{"formula": "Na₂RbAs", "sg": "Pmmn, #59", "xc": "r2SCAN meta-GGA", "remark": "doubtful", "hole mass (harmonic mean over directions) [m_e]": 1.159}
{"formula": "Al₂ZnPd₄La", "sg": "R-3m, #166", "case": "neutral La_Al, 32 atoms/cell", "xc": "DFT (PBEsol)", "density of states within about 0.4 eV of the Fermi level [states/eV per atom]": 0.461}